| Crystal | Method | Remark | Energy barrier for the surface reaction from the adsorbed initial state [eV] |
|---|---|---|---|
| the reaction PH* → H* + P* on Ir(111) | optB88-vdW//rev-vdW-DF2 | the same calculation in rev-vdW-DF2 missed its lab check; the saddle is mainly another motion than the bond's breaking | 0.40 |